Compound; Symmetry; Case; Method; Result
C6H4BrNO3; #14; at p = 3 GPa; optPBE-vdW; theoretical band gap 1.39 eV
ZrVCu2Ga4; P4mm; +3% uniaxial strain along [100]; r2SCAN; "lattice constant c 8.335 Å; density 7.416 g/cm³; mean distance to the nearest neighbour 2.599 Å; shortest distance from V to its first shell of neighbours 2.608 Å; longest distance from V to its first shell of neighbours 2.825 Å; mean transverse strain -0.885 %"